Computed values

Crystal, Space group, Method, Remark, Mixing energy relative to Cu6AuSn and Pd6AuSn in the P-6m2 structure [meV atom⁻¹]
Cu2Pd4AuSn, Amm2, MS2, doubtful: it includes the strain energy of another functional's geometry, -82.56